DFT results

- CdMg3ZnS2Te3 in Cm, monoclinic, -1.6% biaxial strain in the (001) plane: DFT-PBEsol E(ε) − E(0) 2.575 meV/atom, mean in-plane stress (negative in compression) -0.934 GPa
- scheelite HfGeO4, +2.4% biaxial strain in the (001) plane: DFT-r2SCAN E(ε) − E(0) 17.82 meV/atom, mean in-plane stress (negative in compression) 11.14 GPa
- Rb2HfCl2I4 in C2/m, monoclinic, -1% uniaxial strain along [100]: DFT-PBEsol E(ε) − E(0) 0.249 meV/atom, longitudinal stress in uniaxial tension (+) or compression (−) -0.218 GPa
- wurtzite ZnTe, +4.5% uniaxial strain along [0001]: bond-order (force field) E(ε) − E(0) 11.30 meV/atom, longitudinal stress in uniaxial tension (+) or compression (−) 2.825 GPa
- Al2Se5 in C2/m, monoclinic, -1% uniaxial strain along [010]: SCAN+rVV10 E(ε) − E(0) 0.767 meV/atom, longitudinal stress in uniaxial tension (+) or compression (−) -0.950 GPa
- Zn4SSe3 in I-42m, tetragonal, -1% uniaxial strain along [001]: r²SCAN+rVV10+SOC E(ε) − E(0) 0.346 meV/atom, longitudinal stress in uniaxial tension (+) or compression (−) -0.506 GPa
- Li3NbO4 in I4/mmm, tetragonal, -1.5% biaxial strain in the (110) plane: r²SCAN+D3(BJ)-ATM E(ε) − E(0) 3.260 meV/atom, mean in-plane stress (negative in compression) -4.040 GPa
- Cd4S3Te in Cm, -0.5% uniaxial strain along [100]: DFT (LDA) E(ε) − E(0) 0.097 meV/atom, longitudinal stress in uniaxial tension (+) or compression (−) -0.235 GPa
- Na3TeF in Pm-3m, cubic, -1.6% biaxial strain in the (001) plane: DFT (LDA) E(ε) − E(0) 2.581 meV/atom, mean in-plane stress (negative in compression) -1.406 GPa
- NiCu2 in P-3m1, +1.5% uniaxial strain along [11-20]: MEAM (force field) E(ε) − E(0) 1.296 meV/atom, longitudinal stress in uniaxial tension (+) or compression (−) 2.332 GPa
- Al2PSb in Pmc2_1, orthorhombic, +2.4% uniaxial strain along [001], other dimensions held: DFT (LDA) E(ε) − E(0) 5.980 meV/atom, longitudinal stress in uniaxial tension (+) or compression (−) 3.288 GPa
- Sr2TeI2 in P-3m1, +2% biaxial strain in the (0001) plane: vdW-DF-cx E(ε) − E(0) 3.482 meV/atom, mean in-plane stress (negative in compression) 0.656 GPa
- kesterite Cu2ZnSnSe4 in I-4, -2% uniaxial strain along [001]: r²SCAN+D3(BJ) E(ε) − E(0) 1.265 meV/atom, longitudinal stress in uniaxial tension (+) or compression (−) -0.872 GPa
- Cs2Bi2O5 in P1, triclinic, -0.75% uniaxial strain along [100]: BEEF-vdW E(ε) − E(0) 0.123 meV/atom, longitudinal stress in uniaxial tension (+) or compression (−) -0.429 GPa
- chalcopyrite ZnSnP2, -1.5% uniaxial strain along [110]: DFT-PBEsol E(ε) − E(0) 1.736 meV/atom, longitudinal stress in uniaxial tension (+) or compression (−) -1.674 GPa
- SrBiBS4 in C2/m, monoclinic, -2.4% biaxial strain in the (100) plane: DFT-PBEsol E(ε) − E(0) 8.161 meV/atom, mean in-plane stress (negative in compression) -2.605 GPa
- ZnAlSbTe in R3m, +2% uniaxial strain along [1-100], other dimensions held: PET-OMat-S (machine-learned potential) E(ε) − E(0) 3.090 meV/atom, longitudinal stress in uniaxial tension (+) or compression (−) 1.601 GPa
- Ba2CaZn3O3S3 in R3, rhombohedral, -1.5% biaxial strain in the (0001) plane: MACE-MPA-0 (machine-learned potential) E(ε) − E(0) 3.185 meV/atom, mean in-plane stress (negative in compression) -1.678 GPa
- hexagonal LiO in P63/mmc, +1.5% shear strain between [0001] and [11-20]: DFT-r2SCAN E(ε) − E(0) 0.231 meV/atom, stress in shear 0.621 GPa
- SrCaS2 in R-3m, rhombohedral, +3% biaxial strain in the (10-10) plane, other dimensions held: DFT-r2SCAN E(ε) − E(0) 17.48 meV/atom, mean in-plane stress (negative in compression) 3.572 GPa
- CdHg5S2Se4 in P1, -0.5% biaxial strain in the (001) plane: r²SCAN+D3(BJ) E(ε) − E(0) 0.314 meV/atom, mean in-plane stress (negative in compression) -0.362 GPa
- Ga3Al3P2Sb4 in P3m1, trigonal, +0.75% uniaxial strain along [11-20]: DFT-r2SCAN E(ε) − E(0) 0.326 meV/atom, longitudinal stress in uniaxial tension (+) or compression (−) 0.630 GPa
- Mg2SnPbS2Se2 in Cm, monoclinic, +2% uniaxial strain along [001]: DFT-PBEsol E(ε) − E(0) 1.333 meV/atom, longitudinal stress in uniaxial tension (+) or compression (−) 0.963 GPa
- delafossite CuAlO2 in R-3m, rhombohedral, +0.5% biaxial strain in the (10-10) plane: DFT-PBEsol E(ε) − E(0) 0.542 meV/atom, mean in-plane stress (negative in compression) 2.386 GPa
- GaAl2BP4 in P3m1, trigonal, +0.5% biaxial strain in the (0001) plane: DFT-PBEsol E(ε) − E(0) 0.518 meV/atom, mean in-plane stress (negative in compression) 0.995 GPa
- 3R-WS2 in R3m, -1.2% biaxial strain in the (0001) plane: PET-MAD-S 1.6+D3(BJ) (machine-learned potential) E(ε) − E(0) 5.722 meV/atom, mean in-plane stress (negative in compression) -4.173 GPa
- MgZnO2 in Pmn2_1, orthorhombic, +1.6% biaxial strain in the (001) plane: DFT-r2SCAN E(ε) − E(0) 2.514 meV/atom, mean in-plane stress (negative in compression) 2.025 GPa
- In4N2PAs in I-4, tetragonal, +3% biaxial strain in the (001) plane, other dimensions held: PET-OMAD-S (machine-learned potential) E(ε) − E(0) 20.51 meV/atom, mean in-plane stress (negative in compression) 5.090 GPa
- GeSi2 in P-3m1, trigonal, +1.5% biaxial strain in the (0001) plane: DFT-PBEsol E(ε) − E(0) 5.665 meV/atom, mean in-plane stress (negative in compression) 2.900 GPa
- SnGe6Si in I-4, +3% biaxial strain in the (001) plane: DFT (LDA) E(ε) − E(0) 14.85 meV/atom, mean in-plane stress (negative in compression) 3.332 GPa
- BaS3 in Aea2, orthorhombic, -1.2% uniaxial strain along [010]: OFR2 E(ε) − E(0) 0.316 meV/atom, longitudinal stress in uniaxial tension (+) or compression (−) -0.299 GPa
- CoMn3Ni4 in P4/mmm, tetragonal, +0.8% uniaxial strain along [110]: MEAM (force field) (remark: not the ground state) E(ε) − E(0) 0.304 meV/atom, longitudinal stress in uniaxial tension (+) or compression (−) 1.051 GPa